Simulation summary

Calculations on the initial uptake of bis(cyclopentadienyl)dimethylhafnium after the inhibitor bis(dimethylamino)dimethylsilane (100 Pa; a full layer wherever it stays) on bare Cu(111) vs. a-SiO₂ (4.1 OH/nm²) (10 Pa precursor partial pressure) with transition-state theory on rev-vdW-DF2//r2SCAN+rVV10 (no better than guessing on published processes) (remark: this method missed its lab check on sticking probabilities; first steps on ideal surfaces, not a film's selectivity; one patch of a glass that a learned potential made; the limits are for a further step that takes 1 s or no time; the slab has a lower form; this approach missed its lab check on selectivity; uptake on Cu(111) may be too high; uptake on SiO2 is rough) yield a lower bound on the orders of magnitude by which uptake is faster on Cu(111) than on SiO₂ at 150 °C of 4.5, a lower bound on the orders of magnitude by which uptake is faster on Cu(111) than on SiO₂ at 250 °C of 3.5, an upper limit of log10 of the uptake rate on Cu(111) over that on SiO₂ at 150 °C of 10.1 and an upper limit of log10 of the uptake rate on Cu(111) over that on SiO₂ at 250 °C of 8.3.